DFT results

At the r2SCAN meta-GGA level, NiIrSi2 (Pm) (remark: doubtful: it includes the strain energy of another functional's geometry) shows a formation enthalpy of -0.61 eV per atom.